Calculated properties

Task: estimate the HSE06 result for a (110)-oriented film of MgPd2Cu (~11 Å thick, outermost Cu replaced by Mn) (remark: doubtful).
Answer: spin polarisation near the Fermi level -10.20 %